Within DFT (PBEsol), orthorhombic Sr2Os4GeP3 (Amm2) (at 6 GPa) is found to have an average DOS within approximately ±0.2 eV of the Fermi level of 0.377 states/eV per atom.